Simulation summary

Crystal	Space group	Theory	Photon energy at which the absorption coefficient reaches 10 μm⁻¹ [eV]	Power reflection coefficient at 589 nm [%]	Index of refraction at 589 nm	k (589 nm)	Index of refraction at 193 nm	k (193 nm)
Ca2Si3O8	#12	DFT-r2SCAN	6.812	7.697	1.768	0.000	2.051	0.095